Calculated properties

We ran ωB97X-D3(BJ) on gaseous BEt2⁻ (singlet, anion of: diethylboron) and found that its B–C interatomic distance (central atom to ligand) is 1.596 Å and its angle C-B-C is 110 degrees.

We ran ωB97X-D3(BJ) on an intermediate formed when Ta(CH3)3Cl2 undergoes gas-phase ligand exchange with BH3 to yield TaH(CH3)2Cl2 and BH2CH3 (singlet, with both the old and the new bonds) and found that its B-C bond distance (bond that forms during the reaction) is 1.65 Å and its boron-carbon bond order from Mayer analysis for the bond that the reaction forms is 0.88.